Computed values

alpha-copper(II) orthovanadate, element: O by harmonic phonons (r2SCAN+U, with PBEsol+U's Born charges) => lowest optical phonon at Γ (negative if imaginary) by r2SCAN+U 76 cm⁻¹, highest phonon at Γ without the LO shift by r2SCAN+U 900 cm⁻¹, lowest phonon among the waves that double the cell (negative if imaginary) by r2SCAN+U 52 cm⁻¹, most imaginary phonon (negative, or 0 if there is none) by r2SCAN+U 0 cm⁻¹, top of the phonon spectrum by r2SCAN+U 953 cm⁻¹, mean phonon frequency by r2SCAN+U 379 cm⁻¹